Computed values

[rVV10] C2H12Ga2N2 [P21/c, monoclinic]: electron effective mass m* = 1.00 m0
[HSE06] wurtzite zinc(II) selenide: electron effective mass m* = 0.13 m0 [measured: ZnSe (phase not stated): electron mass = 0.17 m_e (300 K, zincblende and wurtzite not distinguished)]
[HLE17] CsH3Cd2S2O10 [C2/m, monoclinic]: electron effective mass m* = 0.58 m0
[r2SCAN] LaLuO3 [Pnma], -2.4% biaxial strain in the (100) plane (remark: doubtful): electron effective mass m* = 2.03 m0
[PBEsol] Be4Mg2SeTe5 [Cm] (remark: doubtful): electron effective mass m* = 0.38 m0
[PBEsol] YbBiO4 [I41/amd, tetragonal], lattice fixed to that of YbVO4: electron effective mass m* = 0.17 m0
[LDA] Cs2Cu2HfSe4 [C222, orthorhombic] (remark: doubtful): electron effective mass m* = 0.55 m0
[r2SCAN] BaPbMnO4 [I4mm, tetragonal] (remark: doubtful: the gap is so narrow that the bands may be inverted): electron effective mass m* = 0.43 m0
[LDA] Ba4Si2N4Br2ICl [P1, triclinic]: electron effective mass m* = 0.41 m0
[PBEsol] GaBN2 [R3m, rhombohedral]: electron effective mass m* = 0.43 m0
[HSE06+D3] WSSe [P3m1, trigonal], biaxially strained by +0.75% in the (0001) plane: electron effective mass m* = 0.36 m0
[LDA] B6NP5 [Pmm2, orthorhombic], biaxially strained by +3% in the (001) plane: electron effective mass m* = 0.44 m0
[rVV10] Ca2CrO3Br [P4/nmm, tetragonal] (remark: not the ground state): electron effective mass m* = 1.37 m0
[r2SCAN+D3(BJ)] C10H8I2N2Pt [C2/c, monoclinic], P = 4 GPa (remark: doubtful): electron effective mass m* = 2.51 m0
[MS1] Pb4SSe2Te [F222] (remark: doubtful): electron effective mass m* = 0.16 m0
[PBEsol] Na2Sn2O5 [C2/m, monoclinic]: electron effective mass m* = 0.30 m0